DFT results

Calculations on a 4-atom Rh cluster on α-cristobalite SiO2(101) with 4.9 single silanols per nm² with r2SCAN+rVV10 (remark: this method missed its lab check; reactions weren't searched for, so a lower one may exist) yield an energy of the configuration with broken surface bonds relative to the lowest-energy intact one of -0.38 eV. Calculations on Ti_2 on Si(111):CH3, one CH3 per outermost Si atom with r2SCAN+rVV10 (remark: this method missed its lab check; reactions weren't searched for, so a lower one may exist) yield an energy of the configuration with broken surface bonds relative to the lowest-energy intact one of -1.89 eV.